Simulation summary

We ran r2SCAN on ZrIrCu4 in F-43m and found that its D(EF) with spin-orbit interaction is 0.82 per eV per atom and its E_coh (SOC) is 4.89 eV atom⁻¹. We ran r2SCAN+rVV10 on Bi2PY3 in #164 and found that its D(EF) with spin-orbit interaction is 0.20 per eV per atom. We ran r2SCAN on LiErSn in P63mc and found that its D(EF) with spin-orbit interaction is 0.18 per eV per atom. When Y2MgIr4Si3 in P-4m2 is calculated with r2SCAN, the D(EF) with spin-orbit interaction is 0.56 per eV per atom and the E_coh (SOC) is 5.95 eV atom⁻¹. We ran r2SCAN on DyPd2Sn in #225 and found that its D(EF) with spin-orbit interaction is 0.47 per eV per atom. When Yb3Ir3Ga8 in Immm is calculated with r2SCAN, the D(EF) with spin-orbit interaction is 1.44 per eV per atom. We ran r2SCAN on In2Sn2Sr in #166 and found that its D(EF) with spin-orbit interaction is 0.38 per eV per atom. When Te5Zn in #65 is calculated with r2SCAN+rVV10, the D(EF) with spin-orbit interaction is 0.40 per eV per atom. When Ti2FeIr2CuGa2 in P-4m2 is calculated with r2SCAN, the D(EF) with spin-orbit interaction is 0.52 per eV per atom. When vanadium diantimonide in #140 is calculated with r2SCAN, the D(EF) with spin-orbit interaction is 0.45 per eV per atom. We ran r2SCAN on CuFeSb2 in #164 and found that its D(EF) with spin-orbit interaction is 0.51 per eV per atom. We ran r2SCAN on FeSc2Ta in #44 and found that its D(EF) with spin-orbit interaction is 0.67 per eV per atom and its E_coh (SOC) is 4.95 eV atom⁻¹. When Y3Ir2PtIn3 in P-62m is calculated with r2SCAN, the D(EF) with spin-orbit interaction is 0.58 per eV per atom. We ran r2SCAN on CoTaV in #38 and found that its D(EF) with spin-orbit interaction is 0.89 per eV per atom and its E_coh (SOC) is 5.76 eV atom⁻¹. We ran r2SCAN on B2Ca2Rh5Sn in #127 and found that its D(EF) with spin-orbit interaction is 0.24 per eV per atom. When AgCuI2Br6 in P-1 is calculated with r2SCAN+rVV10, the D(EF) with spin-orbit interaction is 0.32 per eV per atom. We ran r2SCAN on Ag4CuSe8Te3 in #12 and found that its D(EF) with spin-orbit interaction is 0.51 per eV per atom. We ran r2SCAN on La3Rh4Sb4 in #71 and found that its D(EF) with spin-orbit interaction is 0.45 per eV per atom. When Li3Mn2PuSe6 in #12 is calculated with r2SCAN, the D(EF) with spin-orbit interaction is 0.40 per eV per atom. When HT-GePtTi is calculated with r2SCAN, the D(EF) with spin-orbit interaction is 0.12 per eV per atom. We ran r2SCAN on PtAuZn2 in P4/mmm and found that its D(EF) with spin-orbit interaction is 0.30 per eV per atom. When AuBa3Zn3 in #12 is calculated with r2SCAN, the D(EF) with spin-orbit interaction is 0.74 per eV per atom. When C2Nb4SbSn in #187 is calculated with r2SCAN, the D(EF) with spin-orbit interaction is 0.52 per eV per atom. When I6MnRb2 in #225 is calculated with r2SCAN+U+rVV10, the D(EF) with spin-orbit interaction is 0.59 per eV per atom.